Computed values

Calculations on ZrAgAu4 in F-43m with HSE06 hybrid DFT yield a bulk elastic modulus of 141 GPa.